Calculated properties

r2SCAN ΔSCF on r2SCAN+rVV10 geometries predicts that a C atom (in C8H24GeO2SbSi2; bonded to 3 H and Si; one of 6 alike) of the adsorbed product of the step O-Ge(OMe)3* + Sb(SiMe3)3 → O-Ge(OMe)2(Sb(SiMe3)2)* + SiMe3(OMe) (earlier: Ge(OMe)4 binds at O-H and loses OMe as MeOH) on α-cristobalite SiO2 (101) with silanol number αOH = 4.9 nm⁻² (single silanols) (surface concentration Γ = 0.61 nm⁻²) (remark: its lab check passed, but had no case like this; the product may have lower forms; less sure, as electrons probably drifted into a level that the hole pulls down) has a core-level C 1s binding energy (from the vacuum level of the adsorbate-free surface, calibrated to one measured line) of 289.68 eV. PBEsol ΔSCF on r2SCAN+rVV10 geometries gives a C atom (bonded to 3 H and C; one of 12 alike) of intact adsorbed Hf(OtBu)4 on hydroxylated (-111) face of monoclinic-phase HfO2 bearing 2.3 terminal and 2.3 bridging OH groups per square nanometer (surface concentration Γ = 0.57 nm⁻²) (remark: its lab check passed, but had no case like this) a core-level C 1s binding energy (from the vacuum level of the adsorbate-free surface, calibrated to one measured line) of 289.43 eV. r2SCAN ΔSCF on r2SCAN+rVV10 geometries gives a C atom (in C7H11NZr; bonded to 3 H and N; one of 2 alike) of the adsorbed product of the step O-H* + O-Zr(C5H5)(NMe2)2* → (O)2Zr(C5H5)(NMe2)* + HNMe2 (earlier: ZrCp(NMe2)3 binds at O-H and loses NMe2 as HNMe2) on hydroxyl-terminated hexagonal La2O3(0001) with a surface OH density of 10.0 nm⁻² (surface concentration Γ = 0.83 nm⁻²) (remark: its lab check passed, but had no case like this; one of several forms of this termination; the surface is metastable, as it has a lower form; the product may have lower forms; a little less sure, as it converged slowly) a core-level C 1s binding energy (from the vacuum level of the adsorbate-free surface, calibrated to one measured line) of 289.01 eV. RPBE ΔSCF on r2SCAN+rVV10 geometries gives a C atom (bonded to H, C and Co, and to 3 Cu of the surface) of intact adsorbed dicobalt hexacarbonyl tert-butylacetylene on adsorbate-free Cu(111) (surface concentration Γ = 0.67 nm⁻²) (remark: its lab check passed, but had no case like this; partly dissociated, with a bond stretched by over 18%) a core-level C 1s binding energy (from the Fermi level, calibrated to one measured line) of 283.44 eV.